Task: estimate the PBEsol result for Al4Cu2NiIr in Pmmm.
Answer: Debye temperature from elastic constants 400.9 K